Calculated properties

Crystal  Space group  Theory  Result
Heusler LiPd2Ge  Fm-3m  DFT-PBEsol  density of states within about 0.2 eV of the Fermi level 0.447 states/eV per atom; mean Fermi velocity 7.151 10⁵ m/s
Co$_4$NiNb  F$\bar{4}$3m, No. 216  DFT (LDA)  density of states within about 0.2 eV of the Fermi level 1.829 states/eV per atom; spin polarisation near the Fermi level -61.54 %; largest spin moment on one atom 0.783 μB
MoRh3Al2  P4/mmm  DFT (LDA)  density of states within about 0.2 eV of the Fermi level 0.381 states/eV per atom
Ti2NiH2  I4/mmm  r2SCAN+SOC  density of states within about 0.2 eV of the Fermi level 0.881 states/eV per atom